{"compound": "H3O⁺-assisted hydrolysis of Si(OH)2F–CH3 (a cluster mimicking low-k organosilica) at the Si–C bond in water", "system": "3 further explicit waters, etchant at 1 mol/L, associative path", "method": "ωB97M-V/SMD//B3LYP-D4", "remark": "this method missed its lab check; probably too high, as the hydronium must stay beside the bond", "electronic complexation energy (reactant complex minus separated reactants) [kJ/mol]": -35.2, "electronic energy of the first saddle point (Si–O bond formation) measured from the separated reactants [kJ/mol]": -3.9, "electronic energy of the adduct intermediate relative to the separated reactants [kJ/mol]": -4.5, "second-transition-state electronic energy ΔE measured from the isolated reactants (Si–C bond scission accompanied by 2 H transfers) [kJ/mol]": 126.9, "electronic energy ΔE of the product complex referenced to the free reactants [kJ/mol]": -98.4}